DFT results

Al₂CaB₂O₇ (R-3c, no. 167) / r2SCAN / me* 0.54 m_e
orange mercuric iodide (I4₁/amd, no. 141), two-dimensional crystal, 1L nanosheet / r²SCAN+D3(BJ) / me* 0.45 m_e
gallium vanadate (P2/c, no. 13) / PBEsol / me* 1.51 m_e
SnGeO3 (P21/c) / vdW-DF3-opt2 / me* 0.58 m_e
zinc cyanamide (I-42d, no. 122) / mBJ / me* 0.86 m_e
Hf₂Sr₃BaSe₈ (Pm, no. 6) / BEEF-vdW / me* 0.65 m_e
AgTl₃H₄ (Imm2, no. 44) / HSE06 / me* 0.31 m_e
ScBi₂YO₆ (P1, no. 1) / PBEsol (remark: doubtful) / me* 0.83 m_e